formula & system & method & remark & result \\
\hline
vitreous As$_{2}$Se$_{3}$ & one NH3 molecule, one amorphous cell, at the diffusion path's bottleneck, nearest atom 1.48 Å from its center in the gas-free matrix, minimum penetrant–matrix distance H–Se 2.31 Å & rev-vdW-DF2 on r2SCAN+rVV10 geometries & not checked against measurements; a learned potential made the glass; one of the path's saddles is unconfirmed, so the barrier may be too low; a lower path may be missing & activation energy of permeability (peak of the lowest-barrier path across the glass, gas-phase reference) 0.52 eV; percolation barrier for diffusion through the glass, measured from the deepest site 1.06 eV \\
vitreous CaMgSi$_{2}$O$_{6}$ & one triplet O2 molecule, at one cell's bottleneck, in a ring of 2 Ca, 1 Mg, 4 Si and 7 O atoms, centred 2.2 Å from the nearest atom of the undisturbed glass, closest contact O to O 2.40 Å & PBE0-D3(BJ) on r2SCAN+rVV10 geometries & not checked against measurements; a learned potential made the glass; bonds of the glass change; the search can miss sites where the gas takes an electron or reacts & activation energy of permeability (peak of the lowest-barrier path across the glass, gas-phase reference) 1.55 eV; percolation barrier for diffusion through the glass, measured from the deepest site 1.71 eV \\
vitreous LaAlO$_{3}$ & one He atom, at one cell's bottleneck, in a ring of 3 Al, 1 La and 4 O atoms, centred 2.04 Å from the nearest atom of the undisturbed glass, closest contact He to O 2.20 Å & r2SCAN on r2SCAN+rVV10 geometries & not checked against measurements; a learned potential made the glass & activation energy of permeability (peak of the lowest-barrier path across the glass, gas-phase reference) 1.14 eV \\
vitreous WO$_{3}$ & one N2 molecule, one amorphous cell, at the diffusion path's bottleneck, nearest atom 3.34 Å from its center in the gas-free matrix, minimum penetrant–matrix distance N–O 3.12 Å & r2SCAN on r2SCAN+rVV10 geometries & not checked against measurements; a learned potential made the glass; its cells are open ones, with large voids; the gas only turns or shifts at the saddle; the barrier is only a lower bound for its path; a lower path may be missing & activation energy of permeability (peak of the lowest-barrier path across the glass, gas-phase reference) -0.03 eV; percolation barrier for diffusion through the glass, measured from the deepest site 0.15 eV \\
vitreous SnO$_{2}$ & one H2 molecule, at one cell's bottleneck, in a ring of 4 Sn and 4 O atoms, centred 1.6 Å from the nearest atom of the undisturbed glass, closest contact H to O 1.79 Å & r2SCAN+rVV10 & not checked against measurements; a learned potential made the glass; for the intact gas, which may also react with the glass & activation energy of permeability (peak of the lowest-barrier path across the glass, gas-phase reference) 3.00 eV; percolation barrier for diffusion through the glass, measured from the deepest site 3.15 eV; zero-point vibrational energy correction to the permeation barrier height 0.21 eV \\
vitreous ZrSiO$_{4}$ & one H2 molecule, at one cell's bottleneck, in a ring of 2 Zr, 3 Si and 5 O atoms, centred 1.96 Å from the nearest atom of the undisturbed glass, closest contact H to O 2.12 Å & PBE0-D3(BJ) on r2SCAN+rVV10 geometries & not checked against measurements; a learned potential made the glass & activation energy of permeability (peak of the lowest-barrier path across the glass, gas-phase reference) 0.73 eV; percolation barrier for diffusion through the glass, measured from the deepest site 0.84 eV \\